Computed values

Sc$_{2}$Ni$_{8}$AlIn (No. 71) by HSE06 => formation energy -0.34 eV atom⁻¹
ordered CdSe$_{0.5}$Te$_{0.5}$ (No. 122) by revTPSS (remark: doubtful: it includes the strain energy of another functional's geometry) => formation energy -0.45 eV atom⁻¹